Computed values

[r2SCAN+rVV10] tellurobismuthite (Bi2Te3), lanthanum substitutional on bismuth: nearest-neighbor La-Te distance (charge state 0) = 3.22 Å, La displacement from the ideal lattice site, charge state 0 = 0.08 Å